the reaction Ru(C6H6)(chd)* → Ru(cyclo[CH2CHCHCHCHCH])(C6H6)* + H* on Ru(0001) precovered with 7.5 CO per nm² (1.59 nm² cell, chd: 1,3-cyclohexadiene) was studied in harmonic transition-state theory on optB88-vdW//rev-vdW-DF2 (remark: the same calculation in rev-vdW-DF2 missed its lab check on clean surfaces' barriers; may be too fast, as any rise to the separated fragments isn't counted), where its 200 °C forward rate constant, log10(k/s⁻¹) equals 6.3, its 300 °C forward rate constant, log10(k/s⁻¹) equals 7.6 and its 400 °C forward rate constant, log10(k/s⁻¹) equals 8.4. the reaction MoO2F2* → MoOF2* + O* on Mo(110) precovered with 14.3 Zn per nm² (1.12 nm² cell) was studied in harmonic transition-state theory on RPBE//rev-vdW-DF2 (remark: the barrier may be too high, as the path starts above the reactants' lowest state; may be too fast, as any rise to the separated fragments isn't counted), where its 200 °C forward rate constant, log10(k/s⁻¹) equals -1.1, its 300 °C forward rate constant, log10(k/s⁻¹) equals 1.4, its 400 °C forward rate constant, log10(k/s⁻¹) equals 3.2 and its common logarithm of the reaction probability per molecule striking the surface from the gas at 300 °C equals -16.7. Within harmonic transition-state theory on rev-vdW-DF2, the reaction Rh(C2H4)2(acac)* + H* → Rh(C2H4)2* + Hacac* on Rh(111) precovered with 10.2 H per nm² (1.57 nm² cell, Hacac: acetylacetone (enol), acac: acetylacetonate) (remark: this method missed its lab check on clean surfaces' barriers; only an estimate, as no saddle converged; may be too fast, as any rise to the separated fragments isn't counted) is found to have a log10 k_fwd (s⁻¹ per site, unit coverages) at 200 °C of 3.9, a log10 k_fwd (s⁻¹ per site, unit coverages) at 300 °C of 6.0 and a log10 k_fwd (s⁻¹ per site, unit coverages) at 400 °C of 7.4.